crystal & system & theory & remark & log10 of the frequency factor for reaction of the adsorbed molecule in s⁻¹ at 250 °C & log10 of the first-order rate constant for reaction of the adsorbed species, in s⁻¹, at 250 °C \\
\hline
a-SiO₂ (4.1 OH/nm²) & reaction O-H* + HfCp2Cl2 → O-Hf(C5H5)Cl2* + CpH (HfCp2Cl2 = dichlorobis(cyclopentadienyl)hafnium) at a full inhibitor layer of acetic acid (bound by AcOH + OH* → C2H3O2* + H2O; 3.4 per nm²), less one molecule per cell,, 1.45 nm² surface unit cell, gas-phase pressure of 10 Pa & transition-state theory on r2SCAN+rVV10 & not checked against measurements; one patch of a glass that a learned potential made; the slab has a lower form; with estimated vibrations & 10.6 & -5.2 \\
amorphous Al2O3 with 7.2 OH per nm² & reaction Mo(cht)(CO)3 → Mo(cht)(CO)2* + CO (Mo(cht)(CO)3 = tricarbonyl(cycloheptatriene)molybdenum) at a full inhibitor layer of aniline (bound by aniline + OH* → C6H6N* + H2O; 4.5 per nm²), 1.11 nm² cell, gas at 10 Pa & transition-state theory on r2SCAN+rVV10 & not checked against measurements; a structure isn't fully relaxed; from a constrained structure, not a true saddle; one patch of a glass that a learned potential made; other bonds change too; the slab has a lower form; with estimated vibrations & 11.8 & -69.2 \\
clean Ru(0001) & reaction [C4H9S]* + Ru(dmbd)(CO)3 → [C4H9S]Ru(dmbd)(CO)2* + CO (Ru(dmbd)(CO)3 = tricarbonyl(2,3-dimethylbutadiene)ruthenium) at a full inhibitor layer of butanethiol (bound by BuSH → C4H9S* + ½ H2; 5.7 per nm²), 1.57 nm² surface unit cell, gas-phase pressure of 10 Pa & transition-state theory on r2SCAN+rVV10 & not checked against measurements; from a constrained structure, not a true saddle; with estimated vibrations & 11.7 & -49.6 \\
clean Mo(110) & reaction Ru(tmm)(CO)3 → Ru(tmm)(CO)2* + CO* (Ru(tmm)(CO)3 = tricarbonyl(trimethylenemethane)ruthenium) at a full inhibitor layer of butylphosphonic acid (bound by BuPO3H2 → PC4H10O3* + ½ H2; 5.9 per nm²), less one molecule per cell,, 1.54 nm² surface unit cell, gas-phase pressure of 10 Pa & transition-state theory on r2SCAN+rVV10 & not checked against measurements; a structure isn't fully relaxed; from a constrained structure, not a true saddle; the inhibitors move aside, over an unknown barrier; the reference layer relaxed to a lower form; with estimated vibrations & 10.8 & -54.2 \\